Calculated properties

Crystal; Symmetry; Theory; Remark; Bulk modulus [GPa]; experimental value
Cs2NaSbCl6 double perovskite; Fm-3m, cubic; PET-MAD-S 1.6 (machine-learned potential); -; 21; -
trigonal SnSiC2; P3m1, trigonal; PET-MAD-S 1.6 (machine-learned potential); -; 174; -
tetragonal Bi2VPO8; I-4, tetragonal; PET-OMAD-S (machine-learned potential); -; 137; -
Hf3Zr3TiN7; I4mm; PET-MAD-S 1.6 (machine-learned potential); -; 223; -
monoclinic MgCdCu2O4; Pm, monoclinic; PET-OMat-S (machine-learned potential); -; 102; -
AuCu3-type ScPd3; -; DFT (PBE); -; 147; -
hexagonal PbCaO2; P-6m2, hexagonal; DFT (PBE); -; 89; -
RbYAl8; C2/m; PET-OMAD-S (machine-learned potential); -; 56; -
Hf2Zr4CB5; P3m1; SevenNet-0 (machine-learned potential); -; 164; -
AgCuSnBi; Pmm2; PET-OMat-S (machine-learned potential); -; 60; -
tetragonal Hg5S4Te; I-4m2, tetragonal; PET-MAD-S 1.6 (machine-learned potential); -; 50; -
rhombohedral ZnSiN2; R3m, rhombohedral; PBE+D3(BJ); -; 180; -
alpha-Cr; -; DFT (r2SCAN); doubtful; 285; bulk modulus 160 GPa (298 K)
monoclinic Sc2HfSiO7; Cm, monoclinic; MACE-MPA-0+D3(BJ) (machine-learned potential); -; 121; -
cubic CsPbCl3; Pm-3m, cubic; SCAN; -; 27; bulk modulus 20.5 GPa (cubic perovskite, single crystal, 323 K, adiabatic, Hill average from single-crystal elastic constants, ultrasonic pulse)
rhombohedral CuGaTe2; R3m, rhombohedral; DFT (PBEsol); -; 54; CuGaTe2 (chalcopyrite, I-42d): bulk modulus 44 GPa